Computed values

compound  symmetry  case  method  remark  result
Rb2H2Te  C2/c  (010) surface, 5.9 Å film  GGA-PBEsol  -  electron affinity 1.12 eV
trigonal Hf2SSe3  P3m1  neutral sulfur monovacancy, 24-atom simulation cell  r2SCAN+D3(BJ)  doubtful: the moment doesn't fit the electron count, so bands are partly filled on this k-mesh  net spin moment of the cell 1.73 μB; largest spin moment on one atom 0.247 μB
triclinic indium gallium antimonide (In2Ga5Sb7)  P1  neutral antimony monovacancy (site 3 of 7), pure-element reservoirs, 28-atom supercell  r2SCAN+D3(BJ)  -  formation energy 2.54 eV
NaAcFeH6  P3m1  neutral Ac vacancy, 54-atom cell  r²SCAN  -  net spin moment of the cell 3 μB; largest spin moment on one atom 0.880 μB
orthorhombic calcium magnesium telluride (Ca4MgTe5)  Immm  -  SCAN  doubtful: it includes the strain energy of another functional's geometry  formation energy -1.64 eV/atom
triclinic Pt4S3Se4Te  P1  substitutional arsenic impurity at the sulfur site (site 2 of 3), substitution level 1/6  r2SCAN+D3(BJ)  -  substitution energy 0.26 eV
SrMg4Zn  Pmma  neutral Zn vacancy, 48-atom cell  HSE  -  density of states within about 0.4 eV of the Fermi level 0.417 states/eV per atom
(1 1 0)-oriented tetragonal Zr-Nb-Mo compound ZrNb2Mo surface  P4/mmm  film thickness 4.6 Å  HSE03  -  work function 4.28 eV
monoclinic Ca2La2Ag8Si7Ge  Cm  intermediate pair  HISS  -  density of states within about 0.4 eV of the Fermi level 0.218 states/eV per atom
orthorhombic Sr-Pt-Zn compound Sr3Pt4Zn4  Immm  neutral zinc monovacancy (3-fold site), 33-atom simulation cell  r2SCAN+SOC  -  density of states within about 0.4 eV of the Fermi level 0.336 states/eV per atom
hexagonal strontium tantalum oxide (SrTa4O11)  P6322  substitutional zirconium impurity at the tantalum site (site 2 of 2), substitution level 1/8  r2SCAN+D3(BJ)-ATM  -  net spin moment of the cell 1 μB; largest spin moment on one atom 0.412 μB
cubic Ca2NF (calcium nitride fluoride)  Fd-3m  -  GGA-PBEsol  -  electron effective mass 0.44 m_e